Calculations on Tl3RuF6 (Fm-3m, no. 225) with DFT-PBEsol yield a calculated band gap of 0.00 eV.